| formula | case | method | remark | difference in log10 uptake rate between Si3N4 and SiO2 (150 °C, first minus second) |
|---|---|---|---|---|
| a-Si3N4 (4.3 NH2/nm², 4.3 NH/nm²) vs. a-SiO2 (4.1 OH/nm²) | initial uptake of tricarbonyl(trimethylenemethane)ruthenium after the inhibitor acetylacetone (enol) (100 Pa; a full layer wherever it stays), precursor partial pressure 10 Pa | transition-state theory on optB88-vdW//r2SCAN+rVV10 (no better than guessing on published processes) | r2SCAN+rVV10 missed its lab check on sticking probabilities; first steps on ideal surfaces, not a film's selectivity; one patch of a glass that a learned potential made; the reference surface relaxed to a lower form; the slab has a lower form; this approach missed its lab check on selectivity | -15.0 |